Computed values

HSE run on interstitial H near the interface of SiO2 on 4H-SiC(1-100), 0.1 Å into the 4H-SiC from interface 1, bonded to 1 O at charge +1, bonded to 1 O at charge -1 (remark: one site in one model; the H stays a proton, with its electrons on the stack's own atoms; its depth differs with its charge; this method missed its lab check; includes rebonding) finished: E_vert(0 → -1) − E_V in 4H-SiC = 3.78 eV, structural relaxation energy after vertical charging, q = 0 to q = -1 = 1.45 eV, ΔQ between the relaxed geometries of charge states 0 and -1 = 11.9 amu^½ Å